rock-salt CaTe (space group Fm3̄m, #225) by PBEsol+D3(BJ) -> maximum zone-centre vibrational frequency of the computational cell 189.6 cm^-1
cubic ordered Si₀.₈₇₅Ge₀.₁₂₅ (space group P4̄3m, #215) by DFT (PBEsol) -> maximum zone-centre vibrational frequency of the computational cell 497.9 cm^-1, ΔH_mix from the Fd3̄m end members Ge and Si 4.089 meV per atom
cubic Cu₄ZrPd₃ (space group Im3̄m, #229) by PET-OMat-S (machine-learned potential) -> maximum zone-centre vibrational frequency of the computational cell 226.0 cm^-1
GaTe (space group I4/mcm) by DFT-LDA -> maximum zone-centre vibrational frequency of the computational cell 226.2 cm^-1